Relaxed structures from a DFT study of Al on Ga's site near the interface of amorphous Al2O3 on amorphous InGaZnO4

They can include metastable forms and reference structures, such as a clean host or a free molecule. Learned potentials proposed many of the starting structures, and made any amorphous part.

A periodic cell (Al105Ga39In40O316Zn40), relaxed in HSE06:
540
Lattice="11 11 0 -11 11 0 0 0 25.6374" pbc="T T T"
O -3.422 9.463 0.217
O 7.577 9.462 0.217
O 0.262 9.904 0.229
O 0.263 20.904 0.228
Ga -2.696 3.752 0.303
Ga -2.697 14.752 0.305
In 2.586 3.949 0.485
In 2.585 14.949 0.488
O -5.3 7.195 0.641
O 5.699 7.194 0.641
Zn -4.093 11.225 0.647
Zn 6.909 11.224 0.648
Zn -7.457 11.544 0.664
Zn 3.541 11.545 0.664
In -1.595 9.069 1.048
In -1.594 20.068 1.046
O -2.018 5.325 1.079
In -0.045 6.129 1.147
In -7.423 7.517 1.06
In 3.577 7.517 1.058
O 1.389 7.706 1.109
Ga -5.313 16.309 1.066
O -2.019 16.324 1.082
Ga 5.687 16.31 1.068
In -0.046 17.128 1.148
O 1.389 18.706 1.11
O -5.161 14.22 1.169
O 5.838 14.22 1.17
O 3.835 5.397 1.278
O 3.835 16.397 1.28
O -1.919 2.682 1.611
Zn -0.009 2.88 1.615
O -7.661 9.805 1.577
O 3.339 9.806 1.576
O -7.944 13.208 1.633
O 3.057 13.207 1.634
O -1.92 13.681 1.613
Zn -0.01 13.88 1.617
O 0.388 0.95 1.723
O 0.387 11.95 1.725
Zn -9.539 9.638 1.819
Zn 1.461 9.637 1.82
O 0.919 4.468 2.183
O 0.92 15.467 2.184
O -5.19 11.282 2.316
O 5.81 11.282 2.317
O -1.341 7.527 2.519
O -2.19 10.552 2.488
O 8.81 10.554 2.484
O -1.339 18.527 2.517
Ga -5.183 13.102 2.564
Ga 5.815 13.102 2.564
O -4.622 5.563 2.857
Zn -2.558 5.792 2.935
O -4.623 16.562 2.856
Zn -2.558 16.794 2.938
O -6.707 7.697 3.07
O 4.291 7.699 3.067
Ga -0.626 11.282 3.088
Ga 10.374 11.282 3.086
Ga -8.15 13.014 3.432
Ga 2.85 13.014 3.433
Zn -2.145 2.851 3.52
O 0.415 9.714 3.491
In -6.726 9.873 3.457
In 4.275 9.873 3.455
Zn -2.144 13.85 3.522
O 0.415 20.715 3.49
O 1.071 6.708 3.704
O 1.073 17.706 3.705
O -3.832 13.04 3.815
O 7.167 13.041 3.814
Ga -0.249 7.965 3.949
O -6.394 13.657 3.878
O 4.606 13.656 3.88
Ga -0.246 18.965 3.947
Ga 1.357 4.864 3.965
Zn -5.999 15.666 3.981
Zn 5.002 15.666 3.982
Ga 1.357 15.863 3.968
In -3.613 10.9 4.134
In 7.386 10.901 4.131
O -8.093 11.339 4.121
O 2.909 11.338 4.12
O -1.703 4.543 4.266
Zn 2.888 7.109 4.267
In -4.987 7.325 4.288
In 6.012 7.324 4.284
O -1.699 15.542 4.268
Zn 2.89 18.106 4.269
O 1.647 2.998 4.365
O -4.97 9.381 4.399
O 6.031 9.38 4.398
O 1.647 13.997 4.368
O -0.882 1.447 4.486
O -0.881 12.445 4.489
O 3.216 5.172 4.563
O 3.216 16.169 4.567
O -3.111 6.897 5.013
Zn -9.385 10.171 5.035
Zn 1.617 10.172 5.034
O -3.109 17.894 5.002
O -8.026 8.82 5.128
O 2.977 8.822 5.13
O -2.252 10.068 5.513
O 8.75 10.069 5.505
Ga -5.3 13.394 5.507
Ga 5.701 13.394 5.508
O -4.829 15.196 5.53
O 6.17 15.196 5.53
Zn 0.129 2.951 5.675
O -0.377 8.104 5.742
Zn 0.133 13.95 5.679
O -0.378 19.101 5.739
O 0.857 4.905 5.883
O -4.431 11.866 5.939
O 6.572 11.868 5.94
O 0.859 15.904 5.888
In -2.761 5.002 5.959
In -2.757 16.003 5.959
O -5.948 6.834 6.123
O 5.055 6.834 6.121
In 2.787 4.029 6.372
In 2.791 15.026 6.377
In -1.227 11.533 6.498
In 9.77 11.534 6.495
In -2.348 8.225 6.574
O -6.865 13.317 6.585
O 4.139 13.312 6.592
In -2.35 19.223 6.56
Zn 0.276 6.536 6.72
O -10.179 10.73 6.727
O 0.827 10.731 6.728
Zn 0.275 17.536 6.723
In -7.133 8.293 6.936
In 3.869 8.291 6.937
O -1.269 2.594 7.04
O -1.265 13.595 7.043
Zn -8.261 11.935 7.119
Zn 2.744 11.931 7.128
O 1.491 2.531 7.19
O 1.495 13.529 7.196
O -6.849 10.389 7.298
O 4.161 10.384 7.31
Zn -5.37 5.393 7.388
O -1.612 6.301 7.37
Zn -5.371 16.388 7.38
O -1.615 17.308 7.374
O 1.73 7.691 7.614
O 1.725 18.694 7.617
In -4.627 10.816 7.674
In 6.374 10.813 7.672
O -3.571 4.425 7.791
O -3.944 8.811 7.809
O 7.055 8.806 7.792
O -3.569 15.432 7.789
Ga 0.821 9.305 7.925
Ga 0.817 20.309 7.929
O 3.985 4.491 8.001
O 3.99 15.485 8.006
O -2.561 11.42 8.159
O 8.439 11.415 8.159
In -2.912 13.558 8.516
In 8.088 13.551 8.518
Ga -6.587 13.716 8.559
Ga 4.418 13.711 8.568
O -0.866 9.057 8.654
O -4.918 12.889 8.655
O 6.083 12.873 8.669
O -0.866 20.064 8.669
In 0.243 3.015 8.817
In 0.243 14.018 8.819
Zn -2.444 5.507 9.017
O -6.803 8.324 9.029
O 4.201 8.314 9.032
Zn -2.452 16.516 9.024
O -7.664 12.165 9.116
O 3.346 12.155 9.125
Ga -7.113 10.219 9.191
Ga 3.894 10.208 9.204
O -5.088 6.109 9.279
O 5.914 6.104 9.277
O -9.022 9.768 9.354
O 1.98 9.763 9.354
O -0.03 1.09 9.554
O -1.561 3.788 9.639
Zn 2.248 7.589 9.582
In -4.706 8.136 9.645
In 6.301 8.127 9.627
O -0.027 12.09 9.552
O -1.562 14.796 9.64
Zn 2.247 18.593 9.582
O 5.718 10.348 9.8
O -5.298 10.38 9.784
O 1.66 3.9 10.02
In -1.631 10.932 9.998
In 9.373 10.922 9.999
O 1.659 14.904 10.021
Zn -9.328 11.51 10.149
Zn 1.676 11.508 10.147
O -2.677 7.056 10.227
Ga -1.018 7.908 10.154
O -2.688 18.068 10.241
Ga -1.021 18.911 10.166
Ga 4.696 5.293 10.373
O 0.48 6.925 10.402
O -6.491 14.436 10.372
O 4.509 14.437 10.379
Ga 4.695 16.296 10.373
O 0.476 17.924 10.403
Zn -4.862 12.234 10.556
Zn 6.148 12.211 10.566
O -2.911 12.509 10.593
O 8.095 12.498 10.597
O 3.214 6.427 10.771
O 3.213 17.43 10.769
Ga 2.861 3.026 11.191
Ga 2.858 14.031 11.194
O -1.263 9.374 11.316
O -1.274 20.369 11.331
In 1.188 5.328 11.614
In 1.181 16.328 11.615
In -1.807 2.844 11.745
O -8.822 12.42 11.722
O 2.178 12.423 11.72
In -1.814 13.854 11.745
O -7.627 9.363 11.865
O 3.386 9.363 11.858
O -5.563 5.936 12.033
O 5.433 5.926 12.032
Zn -3.462 6.272 11.976
Ga -6.784 7.522 11.989
Ga 4.215 7.51 12.003
O -5.115 8.488 11.959
Zn -3.468 17.302 12.018
O 5.879 8.463 12.066
O -5.746 12.215 12.241
O -0.06 3.702 12.268
O 5.269 12.193 12.252
O -0.057 14.69 12.27
O -2.887 4.519 12.403
Zn -6.02 10.332 12.427
O -2.879 15.54 12.407
O 2.838 4.262 12.518
Zn 4.998 10.315 12.456
O 2.835 15.268 12.521
O -0.868 1.095 12.8
O -0.872 12.089 12.795
Ga 0.953 1.271 13.076
Ga -1.214 8.939 13.116
Ga 0.949 12.273 13.069
Ga -1.244 19.933 13.135
O -2.709 7.757 13.217
Ga -8.728 9.111 13.348
Ga 2.28 9.117 13.339
O -2.779 18.816 13.263
Zn 4.35 4.891 13.445
O 0.536 8.283 13.433
Zn 4.35 15.902 13.443
O 0.525 19.281 13.437
O 3.236 7.354 13.524
O 3.259 18.354 13.524
O 0.602 5.616 13.658
Ga -5.061 13.037 13.695
Ga 5.942 13.038 13.698
O 0.584 16.616 13.654
Ga -4.32 8.436 13.767
Al 6.643 8.451 13.761
O -3.21 13.186 13.771
O 7.791 13.186 13.787
O -9.457 10.756 13.934
O 1.538 10.755 13.927
O -5.122 14.839 14.025
O 5.873 14.839 14.024
Al 0.062 4.001 14.054
Al -3.243 4.058 14.066
O 6.287 10.137 14.103
O -4.76 10.185 14.08
Al 0.062 14.997 14.058
Al -3.241 15.059 14.065
O 1.019 2.546 14.347
O 1.019 13.54 14.346
O -1.514 9.938 14.607
O 9.507 9.949 14.623
Al 0.656 6.987 14.661
Al 0.646 17.984 14.663
In -1.693 12.071 14.793
In 9.312 12.07 14.8
O -1.552 14.804 14.848
O -1.551 3.821 14.85
O -3.526 5.577 15.047
O -3.515 16.574 15.045
O -7.886 9.229 15.12
O 3.121 9.237 15.112
O -5.252 7.604 15.227
O 5.78 7.623 15.175
Al -7.355 7.507 15.336
Al 3.646 7.513 15.331
O 4.14 5.712 15.351
O 5.322 12.443 15.376
O -5.678 12.454 15.379
O 4.133 16.7 15.357
O -0.793 7.238 15.613
O -0.797 18.24 15.619
Al -9.041 10.442 15.674
Al 1.956 10.441 15.667
Al -4.815 10.932 15.678
Al 6.2 10.926 15.672
O 3.086 3.416 15.848
Al -5.165 5.686 15.83
O 1.98 6.78 15.763
Al -5.156 16.698 15.815
O 1.977 17.773 15.754
O 3.084 14.408 15.852
Al 1.417 2.535 16.096
O 0.679 4.275 16.127
Al 2.46 5.058 16.102
Al -2.355 6.492 16.061
Al -1.163 8.973 16.064
Al 1.415 13.53 16.095
O 0.675 15.27 16.116
Al 2.459 16.052 16.102
Al -2.363 17.502 16.07
Al -1.156 19.978 16.076
O -3.176 11.322 16.221
O 7.829 11.328 16.229
O -8.746 12.009 16.322
O 2.249 12.004 16.321
O -2.804 8.245 16.375
O 8.204 8.258 16.388
O 0.474 9.663 16.38
Al -6.391 13.769 16.42
Al 4.606 13.757 16.419
O 0.481 20.664 16.39
O -0.461 1.881 16.465
O -0.464 12.876 16.465
Al -1.164 3.582 16.67
Al -1.165 14.579 16.667
O -5.462 9.75 16.8
O 5.537 9.755 16.797
O -5.242 15.11 16.774
O 5.757 15.097 16.779
Al -4.484 8.215 16.934
Al 6.518 8.226 16.92
O -2.064 5.148 17.204
O -2.916 13.809 17.245
O -2.064 16.145 17.201
O -7.037 7.666 17.299
O 3.971 7.67 17.29
O 8.088 13.815 17.25
O -4.335 17.402 17.348
O -4.341 6.387 17.366
Al -3.709 4.326 17.624
Al -3.708 15.322 17.617
O -8.264 10.17 17.701
O 2.732 10.164 17.698
Al -6.805 9.312 17.849
Al 4.198 9.315 17.846
Al -3.096 12.155 17.776
Al 7.905 12.16 17.781
O 2.532 5.221 17.87
O -6.694 12.943 17.934
O 4.302 12.932 17.934
O 2.525 16.218 17.871
O 1.546 2.584 18.072
Al 0.989 9.585 18.09
O 1.542 13.583 18.071
Al 0.993 20.587 18.099
Al -8.357 12.063 18.151
Al 2.638 12.058 18.151
Al 2.741 6.886 18.334
Al 2.737 17.881 18.341
O -0.673 3.518 18.504
O -0.676 14.517 18.502
Al -0.106 1.797 18.646
Al 1.151 4.315 18.628
O 1.38 7.952 18.573
O -0.805 9.096 18.566
O -4.509 11.537 18.649
Al -0.109 12.794 18.641
Al 1.148 15.312 18.633
O 1.38 18.952 18.578
O -0.803 20.098 18.57
O -4.27 8.491 18.716
O 6.726 8.496 18.71
O 6.493 11.541 18.653
O -10.126 11.211 18.84
O 0.873 11.209 18.835
O -1.671 11.814 18.752
O 9.332 11.818 18.756
O 0.118 5.755 18.894
O 0.117 16.754 18.895
Al -3.795 6.782 19.149
Al -3.797 17.789 19.138
Al -1.539 5.054 19.212
Al -1.543 16.055 19.208
O -3.535 4.747 19.334
O -2.058 6.837 19.332
Al -0.304 7.443 19.279
O -3.538 15.75 19.325
O -2.06 17.839 19.325
Al -0.306 18.443 19.279
Al -5.874 12.514 19.473
Al 5.122 12.512 19.474
O -6.449 9.352 19.634
O 4.55 9.355 19.631
Al -1.516 10.306 19.653
Al 9.485 10.309 19.655
Al -4.619 9.969 19.791
Al 6.381 9.97 19.789
O 3.47 6.747 19.944
O -7.652 11.892 19.886
O 3.342 11.89 19.889
O 3.469 17.742 19.949
O 1.874 4.256 20.342
O 5.956 6.394 20.35
O 1.872 15.252 20.345
O -5.045 6.392 20.358
O 0.45 12.919 20.448
O 0.452 1.921 20.452
O -3.005 10.17 20.501
O 7.995 10.171 20.5
O -5.009 13.809 20.455
O 5.986 13.808 20.457
Al -6.151 7.769 20.739
Al 4.851 7.771 20.735
Al -10.031 11.206 20.724
Al 0.97 11.205 20.72
Al -4.843 15.63 20.785
Al 6.155 15.628 20.79
O -1.23 4.712 20.942
O -8.937 9.766 20.853
O 2.062 9.764 20.853
Al -7.246 10.475 20.942
Al 3.753 10.472 20.943
O -5.425 11.359 20.88
O 5.571 11.358 20.881
O -1.234 15.714 20.939
O 0.105 7.48 21.006
O 0.103 18.481 21.006
Al 2.952 5.482 21.051
O -0.56 10.378 21.086
Al 2.95 16.479 21.056
O -0.561 21.38 21.088
Al 1.302 3.011 21.47
O -4.801 8.791 21.454
O 6.201 8.79 21.451
Al 1.298 14.007 21.472
O 4.376 4.577 21.635
O 4.374 15.575 21.64
Al 0.059 5.784 21.805
Al 1.661 8.176 21.769
Al -4.4 12.669 21.813
Al 6.598 12.667 21.814
Al 0.056 16.784 21.802
Al 1.66 19.176 21.769
O -7.386 8.249 22.002
O 3.617 8.252 21.999
O 1.828 6.289 22.147
Al -3.408 9.623 22.128
Al 7.592 9.623 22.127
O 1.824 17.286 22.148
O -2.737 13.349 22.248
O 8.261 13.349 22.247
O -3.813 4.856 22.306
O -3.813 15.857 22.303
Al -2.127 4.204 22.389
Al -2.126 15.204 22.389
O -10.006 11.471 22.536
O 0.993 11.473 22.533
O -8.311 13.459 22.499
O 2.685 13.46 22.502
O 0.441 3.984 22.633
O 0.432 14.979 22.631
O -7.137 10.94 22.749
O 3.861 10.94 22.751
Al -0.396 10.243 22.869
Al -6.856 14.367 22.908
Al 4.142 14.364 22.912
Al -0.396 21.242 22.871
O -1.944 9.077 22.984
O 9.055 9.077 22.984
O -4.006 11.11 23.001
O 6.993 11.109 23
O -1.212 5.941 23.083
O -5.392 13.395 23.123
O 5.606 13.392 23.125
O -1.214 16.94 23.082
O 0.761 8.859 23.271
Al -8.536 11.856 23.302
Al 2.462 11.855 23.302
O 0.761 19.857 23.271
O -5.962 6.459 23.604
O 5.038 6.459 23.603
Al -6.852 7.922 23.628
Al 4.149 7.922 23.625
Al -4.419 5.76 23.711
Al -5.65 10.842 23.717
Al 5.349 10.842 23.718
Al -4.42 16.76 23.709
Al -1.717 7.464 23.753
Al -1.718 18.463 23.753
Al -2.302 12.726 23.864
Al 8.697 12.725 23.862
O -1.688 3.544 24.197
O -3.414 7.163 24.186
O -5.634 9.137 24.237
O 5.366 9.137 24.235
O -1.013 11.53 24.177
O 9.987 11.529 24.177
O -1.689 14.544 24.201
O -3.414 18.162 24.185
Al 0.1 3.923 24.322
Al 0.098 14.922 24.323
O -6.938 14.476 24.675
O 4.061 14.475 24.678
O 2.831 8.054 24.756
O 2.831 19.053 24.758
Al 1.041 8.394 25.003
O -8.862 11.53 24.959
O 2.136 11.529 24.959
Al -5.286 13.646 25.017
Al 5.714 13.645 25.018
Al 1.041 19.393 25.004
O -4.307 4.615 25.104
O -4.307 15.614 25.102
O 1 5.12 25.219
O -0.733 7.659 25.22
Al -4.444 8.218 25.181
Al 6.556 8.218 25.18
O -5.809 11.812 25.21
O 5.192 11.811 25.212
O -3.499 12.958 25.174
O 7.501 12.959 25.173
O 0.999 16.119 25.219
O -0.733 18.658 25.22
O 0.567 2.56 25.328
O 0.566 13.56 25.33
Al 0.43 0.735 25.489
Al 0.429 11.735 25.491
